Calculated properties

Formula; Space group; Functional; Remark; Conduction-band effective mass [m0]
Zn₅S₄Se; I4̄; mBJ; -; 0.25
AlNbO4; Cmmm; r2SCAN+D3(BJ); -; 0.93
LiYSTe; R3̄m; LDA; -; 1.12
SnPb₄Se₂Te₃; R3m; PBEsol; doubtful: the gap is so narrow that the bands may be inverted; 0.11